First-principles data

amorphous InGaZnO4 of low density (5.53 g/cm³), O atom (bonded to 1 In and 2 Ga; 3.01 Å from the defect) at an O vacancy (charge +2; the missing O was bonded to 1 In, 1 Ga and 1 Zn; nearest metals Ga at 2.0 Å, Zn at 2.1 Å, In at 2.3 Å, Ga at 2.6 Å and Ga at 3.3 Å) by r2SCAN (remark: not checked against measurements; a learned potential made the glass; includes a lasting rearrangement of the glass; without the cell's charged background, about 0.2 eV higher per unit of positive charge; with the core hole its sign may differ) → initial-state contribution to the O 1s binding energy shift from the average over O atoms in the defect-free film 1.04 eV, change in the atom's initial-state O 1s binding energy on introducing the defect 0.18 eV